Computed values

Q: What does SevenNet-l3i5 (machine-learned potential) give for AlAgB4 in Immm?
A: The atomic volume is 9.9 A^3/atom.